Computed values

According to r2SCAN+rVV10, a 5-layer stack of WS2 in AbA BcB AbA BcB AbA stacking (sites lettered from the bottom, anions in capitals) has a perpendicular separation of neighbouring atomic planes across the gap between layers 1 and 2 from the bottom of 3.130 angstrom, a perpendicular separation of neighbouring atomic planes across the gap between layers 2 and 3 from the bottom of 3.121 angstrom, a perpendicular separation of neighbouring atomic planes across the gap between layers 3 and 4 from the bottom of 3.121 angstrom and a perpendicular separation of neighbouring atomic planes across the gap between layers 4 and 5 from the bottom of 3.130 angstrom. At the optB86b-vdW level, a stack of α-In2Se3-type Ga2Se3 (fourfold side down), α-In2Se3-type Ga2Se3 (fourfold side up) and α-In2Se3-type Ga2Se3 (fourfold side up) (bottom to top) in AbBcA BaCcB CbAaC stacking (sites lettered from the bottom, anions in capitals) (remark: not checked against measurements; rough, as the gap is nearly or fully closed) shows a perpendicular separation of neighbouring atomic planes across the gap between layers 1 and 2 from the bottom of 3.091 angstrom and a perpendicular separation of neighbouring atomic planes across the gap between layers 2 and 3 from the bottom of 3.204 angstrom. According to DFT (LDA), a 5-layer stack of MoSe2 in AbA BcB AbA BcB AbA stacking (sites lettered from the bottom, anions in capitals) (remark: not checked against measurements) has a perpendicular separation of neighbouring atomic planes across the gap between layers 1 and 2 from the bottom of 3.039 angstrom, a perpendicular separation of neighbouring atomic planes across the gap between layers 2 and 3 from the bottom of 3.049 angstrom, a perpendicular separation of neighbouring atomic planes across the gap between layers 3 and 4 from the bottom of 3.049 angstrom and a perpendicular separation of neighbouring atomic planes across the gap between layers 4 and 5 from the bottom of 3.039 angstrom. At the DFT (LDA) level, a 5-layer stack of WSe2 in AbA CaC BcB CaC AcA stacking (stacking notation starts at the bottom, capitals mark anions) (remark: not checked against measurements) shows a perpendicular separation of neighbouring atomic planes across the gap between layers 1 and 2 from the bottom of 3.080 angstrom, a perpendicular separation of neighbouring atomic planes across the gap between layers 2 and 3 from the bottom of 3.089 angstrom, a perpendicular separation of neighbouring atomic planes across the gap between layers 3 and 4 from the bottom of 3.090 angstrom and a perpendicular separation of neighbouring atomic planes across the gap between layers 4 and 5 from the bottom of 3.064 angstrom. At the DFT (LDA) level, a 5-layer stack of BN in Ab Ca Bc Cb Bc stacking (stacking notation starts at the bottom, capitals mark anions) (remark: not checked against measurements) shows a perpendicular separation of neighbouring atomic planes across the gap between layers 1 and 2 from the bottom of 3.228 angstrom, a perpendicular separation of neighbouring atomic planes across the gap between layers 2 and 3 from the bottom of 3.229 angstrom, a perpendicular separation of neighbouring atomic planes across the gap between layers 3 and 4 from the bottom of 3.247 angstrom and a perpendicular separation of neighbouring atomic planes across the gap between layers 4 and 5 from the bottom of 3.247 angstrom. At the r2SCAN+rVV10 level, a 6-layer stack of H-MoTe2 in AbA BcB CaC AbA BcB CaC stacking (stacking notation starts at the bottom, capitals mark anions) shows a perpendicular separation of neighbouring atomic planes across the gap between layers 1 and 2 from the bottom of 3.567 angstrom, a perpendicular separation of neighbouring atomic planes across the gap between layers 2 and 3 from the bottom of 3.559 angstrom, a perpendicular separation of neighbouring atomic planes across the gap between layers 3 and 4 from the bottom of 3.558 angstrom, a perpendicular separation of neighbouring atomic planes across the gap between layers 4 and 5 from the bottom of 3.560 angstrom and a perpendicular separation of neighbouring atomic planes across the gap between layers 5 and 6 from the bottom of 3.569 angstrom. According to optB86b-vdW, a 3-layer stack of InSe in AbbA BccB AbbA stacking (sites lettered from the bottom, anions in capitals) (remark: not checked against measurements) has a perpendicular separation of neighbouring atomic planes across the gap between layers 1 and 2 from the bottom of 3.012 angstrom and a perpendicular separation of neighbouring atomic planes across the gap between layers 2 and 3 from the bottom of 3.012 angstrom. According to DFT (LDA), a 5-layer stack of MoS2 in AbA BcB CaC BcB CaC stacking (sites lettered from the bottom, anions in capitals) (remark: not checked against measurements) has a perpendicular separation of neighbouring atomic planes across the gap between layers 1 and 2 from the bottom of 2.889 angstrom, a perpendicular separation of neighbouring atomic planes across the gap between layers 2 and 3 from the bottom of 2.898 angstrom, a perpendicular separation of neighbouring atomic planes across the gap between layers 3 and 4 from the bottom of 2.900 angstrom and a perpendicular separation of neighbouring atomic planes across the gap between layers 4 and 5 from the bottom of 2.891 angstrom. According to DFT (LDA), a stack of α-In2Se3-type In2S3 (fourfold side down), α-In2Se3-type In2S3 (fourfold side down) and α-In2Se3-type In2S3 (fourfold side up) (bottom to top) in AbBcA BcCaB CbAaC stacking (stacking notation starts at the bottom, capitals mark anions) (remark: not checked against measurements; rough, as the gap is nearly or fully closed) has a perpendicular separation of neighbouring atomic planes across the gap between layers 1 and 2 from the bottom of 2.737 angstrom and a perpendicular separation of neighbouring atomic planes across the gap between layers 2 and 3 from the bottom of 2.744 angstrom. According to rev-vdW-DF2, a stack of WS2, MoS2 and WS2 (bottom to top) in AbA BcB CbC stacking (sites lettered from the bottom, anions in capitals, strained to a common lattice) (remark: not checked against measurements) has a perpendicular separation of neighbouring atomic planes across the gap between layers 1 and 2 from the bottom of 3.029 angstrom and a perpendicular separation of neighbouring atomic planes across the gap between layers 2 and 3 from the bottom of 3.049 angstrom. According to r2SCAN+rVV10, a 3-layer stack of α-In2Se3 (fourfold side down) in AbBcA BcCaB CaAbC stacking (stacking notation starts at the bottom, capitals mark anions) (remark: rough, as the gap is nearly or fully closed) has a perpendicular separation of neighbouring atomic planes across the gap between layers 1 and 2 from the bottom of 3.058 angstrom and a perpendicular separation of neighbouring atomic planes across the gap between layers 2 and 3 from the bottom of 3.057 angstrom. According to rev-vdW-DF2, a stack of MoSe2, WSe2 and WSe2 (bottom to top) in AbA CaC BcB stacking (registry given bottom first, anions in caps, strained to a shared lattice constant a) (remark: not checked against measurements) has a perpendicular separation of neighbouring atomic planes across the gap between layers 1 and 2 from the bottom of 3.164 angstrom and a perpendicular separation of neighbouring atomic planes across the gap between layers 2 and 3 from the bottom of 3.184 angstrom. At the optB86b-vdW level, a 4-layer stack of GaSe in AbbA BccB AbbA BccB stacking (stacking notation starts at the bottom, capitals mark anions) (remark: not checked against measurements) shows a perpendicular separation of neighbouring atomic planes across the gap between layers 1 and 2 from the bottom of 3.212 angstrom, a perpendicular separation of neighbouring atomic planes across the gap between layers 2 and 3 from the bottom of 3.209 angstrom and a perpendicular separation of neighbouring atomic planes across the gap between layers 3 and 4 from the bottom of 3.213 angstrom.